Task: estimate the HSE06+D3 result for ZrSnSSe3 in P3m1.
Answer: a-axis lattice constant 3.765 angstrom, c-axis lattice parameter 12.52 angstrom, D_calc 5.174 g/cm3, mean NN distance 2.647 angstrom, shortest S–neighbor distance in the first coordination shell 2.565 angstrom and first-shell S bond distance (max.) 2.565 angstrom

Q: What does DFT-r2SCAN give for Rb₂Cs₂OIBr in I4mm, No. 107?
A: The a-axis lattice constant is 5.600 angstrom, the c-axis lattice parameter is 18.50 angstrom, the D_calc is 3.775 g/cm3 and the mean NN distance is 3.048 angstrom.